- La₄Pb₃ (#220), r2SCAN structure: PBEsol + Boltzmann transport with a constant mean free path (remark: the same calculation in r2SCAN missed its lab check; its Fermi surface is small, so slight doping could change this greatly; it has a gap, or nearly one, in some functional, so may be no metal; the mean Hall coefficient's sign depends on the scattering that is assumed) ordinary weak-field Hall coefficient at 295 K (negative if electron-like) -95.8 ×10⁻¹⁰ m³/C
- cubic zirconium monophosphide: PBEsol + Boltzmann transport with electron-phonon scattering (remark: the same calculation in r2SCAN missed its lab check on Hall coefficients for a constant mean free path) ordinary weak-field Hall coefficient at 295 K (negative if electron-like) -3.12 ×10⁻¹⁰ m³/C, phonon-limited Hall mobility at 295 K 14 cm²/(V s)
- Ta5GeB2 (I4/mcm), r2SCAN structure: r²SCAN + Boltzmann transport with a constant relaxation time (remark: this method missed its lab check on Hall coefficients for a constant mean free path) ordinary weak-field Hall coefficient at 295 K (negative if electron-like) (field along a) 4.88 ×10⁻¹⁰ m³/C, ordinary weak-field Hall coefficient at 295 K (negative if electron-like) (field along c) 5.39 ×10⁻¹⁰ m³/C, ordinary weak-field Hall coefficient at 295 K (negative if electron-like) (averaged over directions) 5.05 ×10⁻¹⁰ m³/C
- Chevrel-phase YMo₆Se₈, r2SCAN structure: PBEsol + Boltzmann transport with a constant relaxation time (remark: the same calculation in r2SCAN missed its lab check on Hall coefficients for a constant mean free path; the mean Hall coefficient's sign depends on the scattering that is assumed; so anisotropic that a polycrystal's value can lie far from the mean) ordinary weak-field Hall coefficient at 295 K (negative if electron-like) (field along a) 11.9 ×10⁻¹⁰ m³/C, ordinary weak-field Hall coefficient at 295 K (negative if electron-like) (field along c) 12.3 ×10⁻¹⁰ m³/C, ordinary weak-field Hall coefficient at 295 K (negative if electron-like) (averaged over directions) 12.1 ×10⁻¹⁰ m³/C
- Mg₂Ir₅B₂As (#127), r2SCAN structure: LAK + Boltzmann transport with a constant relaxation time (remark: the same calculation in r2SCAN missed its lab check on Hall coefficients for a constant mean free path; may not be converged; so anisotropic that a polycrystal's value can lie far from the mean) ordinary weak-field Hall coefficient at 295 K (negative if electron-like) (field along a) 1.02 ×10⁻¹⁰ m³/C, ordinary weak-field Hall coefficient at 295 K (negative if electron-like) (field along c) -6.22 ×10⁻¹⁰ m³/C, ordinary weak-field Hall coefficient at 295 K (negative if electron-like) (averaged over directions) -1.39 ×10⁻¹⁰ m³/C
- LuAu3Al7 (R-3c), r2SCAN structure: PBEsol + Boltzmann transport with a constant relaxation time (remark: the same calculation in r2SCAN missed its lab check on Hall coefficients for a constant mean free path; so anisotropic that a polycrystal's value can lie far from the mean) ordinary weak-field Hall coefficient at 295 K (negative if electron-like) (field along a) 8.48 ×10⁻¹⁰ m³/C, ordinary weak-field Hall coefficient at 295 K (negative if electron-like) (field along c) 1.47 ×10⁻¹⁰ m³/C, ordinary weak-field Hall coefficient at 295 K (negative if electron-like) (averaged over directions) 6.14 ×10⁻¹⁰ m³/C
- ZrCu₂P₂ (#164), r2SCAN structure: PBEsol + Boltzmann transport with a constant mean free path (remark: the same calculation in r2SCAN missed its lab check; the mean Hall coefficient's sign depends on the scattering that is assumed) ordinary weak-field Hall coefficient at 295 K (negative if electron-like) (field along a) -7.99 ×10⁻¹⁰ m³/C, ordinary weak-field Hall coefficient at 295 K (negative if electron-like) (field along c) 15.9 ×10⁻¹⁰ m³/C, ordinary weak-field Hall coefficient at 295 K (negative if electron-like) (averaged over directions) -0.013 ×10⁻¹⁰ m³/C
- Cu₂ZrIn (#225), r2SCAN structure: r²SCAN + spin-orbit coupling + Boltzmann transport with a constant relaxation time (remark: the same calculation in r2SCAN missed its lab check on Hall coefficients for a constant mean free path) ordinary weak-field Hall coefficient at 295 K (negative if electron-like) -2.42 ×10⁻¹⁰ m³/C
- LiIr (P-6m2), r2SCAN structure: PBEsol + Boltzmann transport with a constant relaxation time (remark: the same calculation in r2SCAN missed its lab check on Hall coefficients for a constant mean free path; so anisotropic that a polycrystal's value can lie far from the mean; numerically unsure, as it hardly conducts in one direction) ordinary weak-field Hall coefficient at 295 K (negative if electron-like) (field along a) 4.52 ×10⁻¹⁰ m³/C, ordinary weak-field Hall coefficient at 295 K (negative if electron-like) (field along c) 1.64 ×10⁻¹⁰ m³/C, ordinary weak-field Hall coefficient at 295 K (negative if electron-like) (averaged over directions) 3.56 ×10⁻¹⁰ m³/C
- La4CoCd (F-43m), r2SCAN structure: r²SCAN + Boltzmann transport with a constant relaxation time (remark: this method missed its lab check on Hall coefficients for a constant mean free path) ordinary weak-field Hall coefficient at 295 K (negative if electron-like) -19.3 ×10⁻¹⁰ m³/C
- L12 TiPd₃: r²SCAN + Boltzmann transport with electron-phonon scattering (remark: this method missed its lab check on Hall coefficients for a constant mean free path; may not be converged) ordinary weak-field Hall coefficient at 295 K (negative if electron-like) 16.0 ×10⁻¹⁰ m³/C, phonon-limited Hall mobility at 295 K 120 cm²/(V s)
- CaZnPb (P63/mmc), r2SCAN structure: LAK + Boltzmann transport with a constant relaxation time (remark: the same calculation in r2SCAN missed its lab check on Hall coefficients for a constant mean free path; the mean Hall coefficient's sign depends on the scattering that is assumed; so anisotropic that a polycrystal's value can lie far from the mean) ordinary weak-field Hall coefficient at 295 K (negative if electron-like) (field along a) 47.8 ×10⁻¹⁰ m³/C, ordinary weak-field Hall coefficient at 295 K (negative if electron-like) (field along c) 140 ×10⁻¹⁰ m³/C, ordinary weak-field Hall coefficient at 295 K (negative if electron-like) (averaged over directions) 78.6 ×10⁻¹⁰ m³/C
- anti-CdI2-type Ti2O (P-3m1), r2SCAN structure: r²SCAN + Boltzmann transport with a constant mean free path (remark: this method missed its lab check; a component's sign depends on the scattering that is assumed) ordinary weak-field Hall coefficient at 295 K (negative if electron-like) (field along a) -3.88 ×10⁻¹⁰ m³/C, ordinary weak-field Hall coefficient at 295 K (negative if electron-like) (field along c) 0.183 ×10⁻¹⁰ m³/C, ordinary weak-field Hall coefficient at 295 K (negative if electron-like) (averaged over directions) -2.52 ×10⁻¹⁰ m³/C
- Lu₆MoSb₂ (#189), r2SCAN structure: HSE06 + Boltzmann transport with a constant mean free path (remark: the same calculation in r2SCAN missed its lab check; without dispersion, so weakly bound layers or chains may lie too far apart; a component's sign depends on the scattering that is assumed; so anisotropic that a polycrystal's value can lie far from the mean) ordinary weak-field Hall coefficient at 295 K (negative if electron-like) (field along a) -94.3 ×10⁻¹⁰ m³/C, ordinary weak-field Hall coefficient at 295 K (negative if electron-like) (field along c) 45.9 ×10⁻¹⁰ m³/C, ordinary weak-field Hall coefficient at 295 K (negative if electron-like) (averaged over directions) -47.6 ×10⁻¹⁰ m³/C
- Pt₅ZnP (#123), r2SCAN structure: PBEsol + Boltzmann transport with a constant relaxation time (remark: the same calculation in r2SCAN missed its lab check on Hall coefficients for a constant mean free path) ordinary weak-field Hall coefficient at 295 K (negative if electron-like) (field along a) 4.97 ×10⁻¹⁰ m³/C, ordinary weak-field Hall coefficient at 295 K (negative if electron-like) (field along c) 2.27 ×10⁻¹⁰ m³/C, ordinary weak-field Hall coefficient at 295 K (negative if electron-like) (averaged over directions) 4.07 ×10⁻¹⁰ m³/C
- LaRh (#63), r2SCAN structure, axes a < c < b: PBEsol + Boltzmann transport with a constant mean free path (remark: the same calculation in r2SCAN missed its lab check) ordinary weak-field Hall coefficient at 295 K (negative if electron-like) (field along a) -4.83 ×10⁻¹⁰ m³/C, ordinary weak-field Hall coefficient at 295 K (negative if electron-like) (field along b) 11.7 ×10⁻¹⁰ m³/C, ordinary weak-field Hall coefficient at 295 K (negative if electron-like) (field along c) -19.1 ×10⁻¹⁰ m³/C, ordinary weak-field Hall coefficient at 295 K (negative if electron-like) (averaged over directions) -4.05 ×10⁻¹⁰ m³/C
- BaRu₂P₂ (#139), r2SCAN structure: r²SCAN + spin-orbit coupling + Boltzmann transport with a constant relaxation time (remark: the same calculation in r2SCAN missed its lab check on Hall coefficients for a constant mean free path) ordinary weak-field Hall coefficient at 295 K (negative if electron-like) (field along a) 4.47 ×10⁻¹⁰ m³/C, ordinary weak-field Hall coefficient at 295 K (negative if electron-like) (field along c) -6.15 ×10⁻¹⁰ m³/C, ordinary weak-field Hall coefficient at 295 K (negative if electron-like) (averaged over directions) 0.928 ×10⁻¹⁰ m³/C
- Y₃Rh₃Ga₈ (#71), r2SCAN structure, axes a < b < c: LAK + Boltzmann transport with a constant mean free path (remark: the same calculation in r2SCAN missed its lab check; the mean Hall coefficient's sign depends on the scattering that is assumed) ordinary weak-field Hall coefficient at 295 K (negative if electron-like) (field along a) -3.83 ×10⁻¹⁰ m³/C, ordinary weak-field Hall coefficient at 295 K (negative if electron-like) (field along b) 2.60 ×10⁻¹⁰ m³/C, ordinary weak-field Hall coefficient at 295 K (negative if electron-like) (field along c) 2.40 ×10⁻¹⁰ m³/C, ordinary weak-field Hall coefficient at 295 K (negative if electron-like) (averaged over directions) 0.395 ×10⁻¹⁰ m³/C
- B2 TiRh, r2SCAN structure: r²SCAN + spin-orbit coupling + Boltzmann transport with a constant mean free path (remark: the same calculation in r2SCAN missed its lab check; the lattice has imaginary phonons at 295 K in one or more functionals) ordinary weak-field Hall coefficient at 295 K (negative if electron-like) -0.927 ×10⁻¹⁰ m³/C
- Ta₃Sn (#223), r2SCAN structure: r²SCAN + spin-orbit coupling + Boltzmann transport with a constant mean free path (remark: the same calculation in r2SCAN missed its lab check) ordinary weak-field Hall coefficient at 295 K (negative if electron-like) 3.45 ×10⁻¹⁰ m³/C
- Zr₃Cu₄Ge₂ (#189), r2SCAN structure: HSE06 + Boltzmann transport with a constant relaxation time (remark: the same calculation in r2SCAN missed its lab check on Hall coefficients for a constant mean free path) ordinary weak-field Hall coefficient at 295 K (negative if electron-like) (field along a) -1.51 ×10⁻¹⁰ m³/C, ordinary weak-field Hall coefficient at 295 K (negative if electron-like) (field along c) 2.45 ×10⁻¹⁰ m³/C, ordinary weak-field Hall coefficient at 295 K (negative if electron-like) (averaged over directions) -0.187 ×10⁻¹⁰ m³/C
- θ-TaN (P-6m2), r2SCAN structure: HSE06 + Boltzmann transport with a constant mean free path (remark: the same calculation in r2SCAN missed its lab check; its Fermi surface is small, so slight doping could change this greatly) ordinary weak-field Hall coefficient at 295 K (negative if electron-like) (field along a) 102 ×10⁻¹⁰ m³/C, ordinary weak-field Hall coefficient at 295 K (negative if electron-like) (field along c) 128 ×10⁻¹⁰ m³/C, ordinary weak-field Hall coefficient at 295 K (negative if electron-like) (averaged over directions) 111 ×10⁻¹⁰ m³/C
- SrPdIn₄ (#63), r2SCAN structure, axes a < c < b: LAK + Boltzmann transport with a constant mean free path (remark: the same calculation in r2SCAN missed its lab check; a component's sign depends on the scattering that is assumed) ordinary weak-field Hall coefficient at 295 K (negative if electron-like) (field along a) 1.25 ×10⁻¹⁰ m³/C, ordinary weak-field Hall coefficient at 295 K (negative if electron-like) (field along b) 1.07 ×10⁻¹⁰ m³/C, ordinary weak-field Hall coefficient at 295 K (negative if electron-like) (field along c) 1.76 ×10⁻¹⁰ m³/C, ordinary weak-field Hall coefficient at 295 K (negative if electron-like) (averaged over directions) 1.36 ×10⁻¹⁰ m³/C
- HfNi₄As₂ (#136), r2SCAN structure: PBEsol + Boltzmann transport with a constant relaxation time (remark: the same calculation in r2SCAN missed its lab check on Hall coefficients for a constant mean free path) ordinary weak-field Hall coefficient at 295 K (negative if electron-like) (field along a) 1.34 ×10⁻¹⁰ m³/C, ordinary weak-field Hall coefficient at 295 K (negative if electron-like) (field along c) 2.63 ×10⁻¹⁰ m³/C, ordinary weak-field Hall coefficient at 295 K (negative if electron-like) (averaged over directions) 1.77 ×10⁻¹⁰ m³/C
- BaCuSb (P63/mmc), r2SCAN structure: r²SCAN + Boltzmann transport with a constant relaxation time (remark: this method missed its lab check on Hall coefficients for a constant mean free path; without dispersion, so weakly bound layers or chains may lie too far apart; its Fermi surface is small, so slight doping could change this greatly; it has a gap, or nearly one, in some functional, so may be no metal; the mean Hall coefficient's sign depends on the scattering that is assumed; so anisotropic that a polycrystal's value can lie far from the mean) ordinary weak-field Hall coefficient at 295 K (negative if electron-like) (field along a) 266 ×10⁻¹⁰ m³/C, ordinary weak-field Hall coefficient at 295 K (negative if electron-like) (field along c) 863 ×10⁻¹⁰ m³/C, ordinary weak-field Hall coefficient at 295 K (negative if electron-like) (averaged over directions) 465 ×10⁻¹⁰ m³/C
- SrGaSn (#194), r2SCAN structure: HSE06 + Boltzmann transport with a constant relaxation time (remark: the same calculation in r2SCAN missed its lab check on Hall coefficients for a constant mean free path; so anisotropic that a polycrystal's value can lie far from the mean) ordinary weak-field Hall coefficient at 295 K (negative if electron-like) (field along a) -8.41 ×10⁻¹⁰ m³/C, ordinary weak-field Hall coefficient at 295 K (negative if electron-like) (field along c) 3.49 ×10⁻¹⁰ m³/C, ordinary weak-field Hall coefficient at 295 K (negative if electron-like) (averaged over directions) -4.45 ×10⁻¹⁰ m³/C
- HfOsSi (#189), r2SCAN structure: LAK + Boltzmann transport with a constant relaxation time (remark: the same calculation in r2SCAN missed its lab check on Hall coefficients for a constant mean free path; a component's sign depends on the scattering that is assumed; so anisotropic that a polycrystal's value can lie far from the mean) ordinary weak-field Hall coefficient at 295 K (negative if electron-like) (field along a) 0.107 ×10⁻¹⁰ m³/C, ordinary weak-field Hall coefficient at 295 K (negative if electron-like) (field along c) -14.1 ×10⁻¹⁰ m³/C, ordinary weak-field Hall coefficient at 295 K (negative if electron-like) (averaged over directions) -4.64 ×10⁻¹⁰ m³/C
- Mo₂SbS₂ (#11), r2SCAN structure, axes b < a < c: PBEsol + Boltzmann transport with a constant relaxation time (remark: the same calculation in r2SCAN missed its lab check on Hall coefficients for a constant mean free path; so anisotropic that a polycrystal's value can lie far from the mean) ordinary weak-field Hall coefficient at 295 K (negative if electron-like) (averaged over directions) 1.51 ×10⁻¹⁰ m³/C
- LiRhAl₂ (#225): RPBE + Boltzmann transport with electron-phonon scattering (remark: the same calculation in r2SCAN missed its lab check on Hall coefficients for a constant mean free path) ordinary weak-field Hall coefficient at 295 K (negative if electron-like) 0.711 ×10⁻¹⁰ m³/C, phonon-limited Hall mobility at 295 K 7.7 cm²/(V s)
- BaPd₂P₂ (#123), r2SCAN structure: PBEsol + Boltzmann transport with a constant mean free path (remark: the same calculation in r2SCAN missed its lab check; so anisotropic that a polycrystal's value can lie far from the mean) ordinary weak-field Hall coefficient at 295 K (negative if electron-like) (field along a) 3.15 ×10⁻¹⁰ m³/C, ordinary weak-field Hall coefficient at 295 K (negative if electron-like) (field along c) -1.76 ×10⁻¹⁰ m³/C, ordinary weak-field Hall coefficient at 295 K (negative if electron-like) (averaged over directions) 1.51 ×10⁻¹⁰ m³/C
- MoNiP₈ (#163), r2SCAN structure: HSE06 + Boltzmann transport with a constant mean free path (remark: the same calculation in r2SCAN missed its lab check; its Fermi surface is small, so slight doping could change this greatly; this method found a gap on its coarse mesh, which may be false; the mean Hall coefficient's sign depends on the scattering that is assumed) ordinary weak-field Hall coefficient at 295 K (negative if electron-like) (field along a) 33.5 ×10⁻¹⁰ m³/C, ordinary weak-field Hall coefficient at 295 K (negative if electron-like) (field along c) 134 ×10⁻¹⁰ m³/C, ordinary weak-field Hall coefficient at 295 K (negative if electron-like) (averaged over directions) 67.0 ×10⁻¹⁰ m³/C
- W2NiP3 (C2/m), r2SCAN structure, axes b < c < a: r²SCAN + Boltzmann transport with a constant relaxation time (remark: this method missed its lab check on Hall coefficients for a constant mean free path) ordinary weak-field Hall coefficient at 295 K (negative if electron-like) (averaged over directions) 0.602 ×10⁻¹⁰ m³/C